Simulation summary

| formula | system | theory | remark | mean initial-state W 4f binding-energy shift (relative to the mean line inside the electrode) [eV] | lowest initial-state W 4f binding-energy shift (relative to the mean line inside the electrode) [eV] | highest initial-state W 4f binding-energy shift (relative to the mean line inside the electrode) [eV] |
|---|---|---|---|---|---|---|
| amorphous Al2O3 between W(110) electrodes with 6.2 more O per nm² | model's 5 W atoms bonded to seven W and two O in the electrode in a stack | PBEsol on r²SCAN geometries | atoms' shifts narrowly missed their lab check; one small model of the interface; the stack has a lower, rebuilt form | 0.35 | 0.27 | 0.41 |